Computed values

We ran r²SCAN on a Mo-on-vanadium substitution (site 3 of 3) in HfV3Al2C2 [P3m1, no. 156] (on 1 of 12 sublattice sites) and found that its ΔE_sub is 0.53 eV.